DFT results

Crystal, System, Method, Remark, Result
the reaction SiH2* → SiH* + H* on Sc/Si-terminated ScSi(010) (axes c < a < b), -, RPBE//rev-vdW-DF2, not checked against measurements; the program warned about an electronic state, "energy change of the surface reaction, each species adsorbed on its own -0.50 eV"
"loss of one H atom from adsorbed CH2C(CH2)NH to the surface, forming CH2C(CH2)N* and H*, on Al-terminated CuAl2(001) (θ phase)", -, r²SCAN+rVV10//rev-vdW-DF2, not checked against measurements; the surface itself rearranges, "energy change of the surface reaction, each species adsorbed on its own 0.17 eV"
the reaction SiHBr2* → SiBr2* + H* on Si-terminated ZrSi2(021) (axes c < a < b), -, RPBE//rev-vdW-DF2, not checked against measurements, "energy change of the surface reaction, each species adsorbed on its own -0.40 eV"
"amorphous WO3 slab with a surface OH density of 4.1 per nm², modeling the native oxide on tungsten", "reaction O-H* + MoOCl4 → O-MoCl4(OH)*, 1.46 nm² of surface per supercell", r²SCAN+rVV10, not checked against measurements; one patch of a glass that a learned potential made; other bonds change too, ΔEr for forming the adsorbed products from the non-interacting reactants -0.30 eV
clean W(110), "reaction [C2H3O2]* + Mo(PhEt)2 → [C2H3O2]Mo(PhEt)* + PhEt (Mo(PhEt)2 = bis(ethylbenzene)molybdenum) at a full inhibitor layer of acetic acid (bound by AcOH → C2H3O2* + ½ H2; 7.4 per nm²), less one molecule per cell,, 1.48 nm² of surface per supercell", rev-vdW-DF2//r²SCAN+rVV10, not checked against measurements, "ΔE, separated reactants → separated products 2.26 eV"
Al(CH3)2I(ads) → Al(CH3)2(ads) + I(ads) on Al-terminated Al3Ta(110), -, optB88-vdW//rev-vdW-DF2, this method puts whole depositions too far uphill, "energy change of the surface reaction, each species adsorbed on its own 0.23 eV"
a-SiCN:H with 39 at.% H (modeled as Si36N22C28H54), "reaction Si-C + H2 → Si-H + H-C of one molecule with one Si-C bond, lowest of all such bonds tested", PBE0-D3(BJ) on r²SCAN+rVV10 geometries, the same calculation in r2SCAN+rVV10 missed its lab check on reaction energies; the glass is a bond-switching model, reaction energy relative to the gas-phase molecule and the pristine glass (negative = exothermic) -1.18 eV
surface reaction cyclo[C(CH2CH3)CH2CH2CHCHCH](ads) → cyclo[C(CH2CH3)CH2CHCHCHCH](ads) + H(ads) on Ru(10-15), -, r²SCAN+rVV10//rev-vdW-DF2, not checked against measurements, "energy change of the surface reaction, each species adsorbed on its own -0.53 eV"
the reaction tmm* → CH2C(CH)CH2* + H* on Ru/Si-terminated CsCl-type RuSi(110), tmm: trimethylenemethane, optB88-vdW//rev-vdW-DF2, not checked against measurements, "energy change of the surface reaction, each species adsorbed on its own 0.70 eV"
elementary step CCHCC* + * → CHC* + C2* on Ir(211), -, r²SCAN+rVV10//rev-vdW-DF2, not checked against measurements, "energy change of the surface reaction, each species adsorbed on its own -1.04 eV"
"hydroxylated α-Al2O3(0001), with 15.3 bridging OH per nm²", "etch step *Al + *OH + HF(g) + NH3(g) → *Al-F + H2O(g) + NH3(g) (HF turning OH into H2O, with NH3 as the proton's relay), 1.37 nm² cell", rev-vdW-DF2//r²SCAN+rVV10, not checked against measurements; a surface atom is also pulled from its site, "E_rxn, isolated reactants to isolated products 1.37 eV; energy change from the separated reactants to the products as adsorbed, desorption not included -0.07 eV"
surface reaction Ta(NH3)Br2(a) → Ta(NH3)Br(a) + Br(a) on the N termination of ε-TaN(10-11), -, r²SCAN+rVV10//rev-vdW-DF2, this method puts whole depositions too far uphill, "energy change of the surface reaction, each species adsorbed on its own -0.40 eV"
*SiI3OCH(CH3)2 → *CH3CH(CH3)O + *SiI3 on the Si-terminated (111) facet of C54-TiSi2, -, optB88-vdW//rev-vdW-DF2, not checked against measurements, "energy change of the surface reaction, each species adsorbed on its own -0.67 eV"
CHCHCCCHCH* decomposition to CHCHCCCH* + CH* on an Si-terminated IrSi(011) slab with axes labelled so that b < a < c, -, optB88-vdW//rev-vdW-DF2, not checked against measurements, "energy change of the surface reaction, each species adsorbed on its own 1.28 eV"
(110) surface of molybdenum carrying 3.6 Cl per nm² on the terrace, "etch step *MoOCl + *Cl → MoOCl2(g) (the Mo is an adatom, and takes Cl from the terrace), periodic surface cell, 1.12 nm² in area", rev-vdW-DF2//r²SCAN+rVV10, not checked against measurements, E_rxn to the adsorbed product (lowest-energy configuration found) 0.40 eV
"transfer of the CH3N(CH3)CH2CHN(CH3)CH3 ligand from adsorbed Co(CH3N(CH3)CH2CHN(CH3)CH3) to the Co(0001) surface, giving Co* and CH3N(CH3)CH2CHN(CH3)CH3*", -, optB88-vdW//rev-vdW-DF2, this method puts whole depositions too far uphill, "energy change of the surface reaction, each species adsorbed on its own 0.20 eV"
"Si0.5Ge0.5(100)-(2×1) surface, each dimer atom capped by one H", "etch step (*Ge)2(*SiH)GeH + H2O2(g) → (*Ge)2GeH(OH) + *SiH(OH) (H2O2 breaking the Ge-Si dimer bond), periodic surface cell, 1.22 nm² in area", rev-vdW-DF2//r²SCAN+rVV10, not checked against measurements; one random arrangement of the alloy, reaction energy from the separated reactants to the product -4.44 eV
hydrogen atom transfer from adsorbed cyclo[CH2CH2CHCHCH] to the Co/Si-terminated CoSi(100) surface to leave adsorbed cyclopentadiene, -, optB88-vdW//rev-vdW-DF2, not checked against measurements, "energy change of the surface reaction, each species adsorbed on its own 0.47 eV"
SiH4(a) → SiH3(a) + H(a) on Si-terminated t-MoSi2(112) predosed to a coverage of 7.3 O atoms/nm², slab area 1.24 × 10⁻¹⁴ cm² per cell, r²SCAN+rVV10//rev-vdW-DF2, not checked against measurements; the surface itself rearranges; the layer rearranges into a lower form than its reference; the layer has a lower arrangement that the search missed; may include a further rebuilding of the surface, "energy change of the surface reaction, each species adsorbed on its own -1.33 eV"
reaction Al(CH3)2(Cp)* → Al(CH3)2* + (Cp)* on Al-terminated γ-TiAl(110), -, RPBE//rev-vdW-DF2, this method puts whole depositions too far uphill, "energy change of the surface reaction, each species adsorbed on its own -0.27 eV"
carbon-doped oxide (SiCOH) with two CH3 for every three Si (amorphous Si27C18O45H54 model), "reaction Si-CH3 + HCl → Si-Cl + CH4 of one molecule with one Si-CH3 bond, attack on Si bonded to 3 O and 1 C, cleaving one 1.84 Å bond to C that carries 3 H and 1 Si, at 109°, 112° and 112° to that bond, site chosen for low TS energy", PBE0-D3(BJ) on r²SCAN+rVV10 geometries, the same calculation in r2SCAN+rVV10 missed its lab check on reaction energies; the glass is a bond-switching model, overall reaction energy from the separated molecule and glass to the reacted glass and gaseous by-product (negative if exothermic) -1.07 eV
a-SiO2 slab with 4.1 surface OH per nm², "reaction O-H* + CoCp2 → O-Co(C5H5)* + CpH (CoCp2 = bis(cyclopentadienyl)cobalt) at a full inhibitor layer of acetic acid (bound by AcOH + OH* → C2H3O2* + H2O; 3.4 per nm²), less one molecule per cell,, 1.45 nm² of surface per supercell", r²SCAN+rVV10, not checked against measurements; its electronic state is in doubt; one patch of a glass that a learned potential made; the slab has a lower form, "ΔE, separated reactants → separated products 0.62 eV"
Ti(HI)(NH)* → Ti(NH)* + HI* on N/Ti-terminated TiN(100), -, optB88-vdW//rev-vdW-DF2, this method puts whole depositions too far uphill, "energy change of the surface reaction, each species adsorbed on its own 0.52 eV"
CH2NH2* → CH2NH* + H* on Al/Ir-terminated IrAl(110), -, optB88-vdW//rev-vdW-DF2, not checked against measurements, "energy change of the surface reaction, each species adsorbed on its own -0.17 eV"
otherwise clean Si(001)-2×1, "reaction GaCl2* → GaCl* + Cl* (decomposition of an adsorbed fragment; the group's Cl moves to a surface Si atom that is three or more bonds from its site, and its Ga atom bonds to a surface Si atom that is two bonds from its site) at the two atoms of one dimer (Si-GaCl2 and Si-Cl), 2.36 nm² cell", r²SCAN+rVV10, not checked against measurements; the reference surface isn't in its lowest form, ΔE to the best-site product found -1.11 eV
clean Cu(111), "reaction Hacac → acac* + H* (by O-H scission; Hacac = acetylacetone (enol)), 0.88 nm² of surface per supercell", optB88-vdW//r²SCAN+rVV10, not checked against measurements, "E(adsorbed products) − E(separated reactants), with the surface annealed -0.54 eV"
cyclo[C(CH2CH3)(SiH2)CHCHCHCH]* decomposition to (EtCp)* and SiH2* over Ni-terminated δ-Ni2Si(100) (indexed with b < a < c), -, rev-vdW-DF2, not checked against measurements, "energy change of the surface reaction, each species adsorbed on its own -0.06 eV"
CCNC* → C2* + CN* on Al/Co-terminated CoAl(110), -, rev-vdW-DF2, not checked against measurements; the program warned about an electronic state, "energy change of the surface reaction, each species adsorbed on its own -0.53 eV"
"H-covered Ge(001)-2×1, with one As atom as the first atom's partner in its dimer", "reaction H* + H* → H2(g) (recombinative desorption) at neighbouring atoms of two dimers in one row (Ge-H and Ge-H), no H on As, 2.56 nm² cell", r²SCAN+rVV10, not checked against measurements, "net reaction energy to the desorbed, separated products 1.55 eV; energy change of reaction up to the adsorbed products 1.48 eV; desorption energy of the gaseous product 0.07 eV"
the reaction Al(CH3CH(CH2)CH3)Cl2* → AlCl2* + CH3CH(CH2)CH3* on Al/Sc-terminated Al3Sc(111), -, optB88-vdW//rev-vdW-DF2, this method puts whole depositions too far uphill, "energy change of the surface reaction, each species adsorbed on its own 0.33 eV"
amorphous SiOCN with 11% H (modelled as Si40O40N18C10H14), "reaction Si-N + H2 → Si-H + H-N of one molecule with one Si-N bond, at one 1.74 Å bond picked for a low transition state, with the attacked Si bonded to 1 O, 1 N and 2 C, and the leaving N to 1 H and 2 Si at angles of 113° and 121° to the bond", r²SCAN+rVV10, this method missed its lab check on reaction energies; the glass is a bond-switching model, reaction energy relative to the gas-phase molecule and the pristine glass (negative = exothermic) 0.77 eV
MgSiO3 in the amorphous state, "reaction Si-O + NH3 → Si-NH2 + H-O of one molecule with one Si-O bond, one site chosen for a low-lying TS, bond length 1.65 Å, attacked Si neighbors: 4 O, leaving O neighbors: 1 Si + 2 Mg, angles to the bond: 93°, 113°", r²SCAN on r²SCAN+rVV10 geometries, the same calculation in r2SCAN+rVV10 missed its lab check on reaction energies; a learned potential made the glass; other bonds change too; the search is unsure in glasses with a metal, reaction energy relative to the gas-phase molecule and the pristine glass (negative = exothermic) 0.66 eV